When Mg segregated at the Σ5 (210)[001] symmetric tilt grain boundary in fcc Cu (substituting on the most open Cu site, one solute atom per 0.86 nm²) is calculated with r²SCAN (remark: this method missed its lab check), the ΔE_seg (bulk Cu substitutional reference, negative = exothermic segregation) is -0.58 eV.